interstitial chlorine in a stack of amorphous Al2O3 sandwiched between Ru(0001) electrodes, at interface 1, 2.0 Å away from the last atomic plane of the electrode, 10.5×10¹³ cm⁻² / HSE06 (remark: one site in one model; run without spin; not checked against measurements) / formation energy with the electron reservoir at the electrode Fermi level and Cl2 molecules as the atomic reservoir: -2.54 eV
F_O in the TiN(001)/m-HfO2(010)/TiN(001) stack with 3.7 excess O per nm², in m-HfO2, 7.4 Å from the outermost atomic plane of the electrode at interface 1, coordinated by 3 Hf, 9.4×10¹³ cm⁻² / LAK (remark: one site in one model; includes a wider rearrangement of the stack; not checked against measurements) / formation energy with the electron reservoir at the electrode Fermi level and F2 and O2 molecules as the atomic reservoirs: -0.16 eV
O interstitial in a Mo(110)/monoclinic HfO2(010)/Mo(110) stack, in m-HfO2, 6.2 Å from the electrode surface plane at interface 1, areal density 9.4×10¹³ cm⁻² / r2SCAN (remark: one site in one model; the defect moves or rebonds away from this site; only one void was searched; not checked against measurements) / formation energy with the electron reservoir at the electrode Fermi level and O2 molecules as the atomic reservoir: -4.30 eV